Computed values

Calculations on Mg2CdZnO4 (I-42m) with r²SCAN yield a vibrational free energy at 50 K of 64 meV atom⁻¹, a vibrational free energy at 100 K of 62 meV atom⁻¹, a vibrational free energy at 200 K of 53 meV atom⁻¹, a vibrational free energy at 298 K of 36 meV atom⁻¹, a vibrational free energy at 600 K of -52 meV atom⁻¹ and a vibrational free energy at 1000 K of -225 meV atom⁻¹.

Calculations on AgHgSI (Pmma) with r²SCAN and r²SCAN+rVV10 yield a highest LO frequency of the IR-active modes of 344 cm^-1.

With r²SCAN, we obtain for Ca4AsNSe (I4mm) (remark: signs depend on the cell's orientation) an ionic contribution to the Pockels coefficient r33 of -2.39 pm/V, an ionic contribution to the Pockels coefficient r13 of -2.72 pm/V and an ionic contribution to the Pockels coefficient r51 of -1.26 pm/V.

With r²SCAN+U, we obtain for Ca2VO3 (P-3m1) (at 300 K) an a-axis lattice thermal conductivity of a single 100 nm grain of 18 W/m·K, an intragrain lattice thermal conductivity along b for a grain size of 100 nm of 18 W/m·K and a lattice thermal conductivity along the c axis within a single 100 nm grain of 13 W/m·K.